Compound, Case, Theory, Remark, XPS chemical shift of Ti 2p3/2 from the substrate component [eV]
clean C54-TiSi₂(001), "surface Ti atom (bonded to 8 Si, and to F of the adsorbate; level with the adsorbate-free surface's top heavy atom) beside intact adsorbed hexafluoroacetylacetone (enol), surface coverage 0.64 nm⁻²", RPBE ΔSCF on r2SCAN+rVV10 geometries, "its lab check passed, but had no case like this; the thin slab distorts; the surface is metastable, as it has a lower form", 0.49
TiN(100) (clean surface), "surface Ti atom (bonded to 5 N, and to F of the adsorbate; 0.2 Å above the adsorbate-free surface's top heavy atom) beside the adsorbed product of the step MoF6 → MoF5* + F*, surface coverage 0.86 nm⁻²", RPBE ΔSCF on r2SCAN+rVV10 geometries, "its lab check passed, but had no case like this; the program warned about the relaxation's electronic state; may be in another magnetic state; the product may have lower forms; may include a change of magnetic state", 0.28
pristine anatase TiO₂(101), "surface Ti atom (bonded to 5 O, and to N of the adsorbate; 0.8 Å below the adsorbate-free surface's top heavy atom; one of 2 alike) beside the adsorbed product of the step Hf(NMe2)4 → Hf(NMe2)3* + NMe2*, surface coverage 0.86 nm⁻²", PBEsol ΔSCF on r2SCAN+rVV10 geometries, "its lab check passed, but had no case like this; the product may have lower forms; less sure, as electrons probably drifted into a level that the hole pulls down; less sure for a transition metal in a compound", -0.22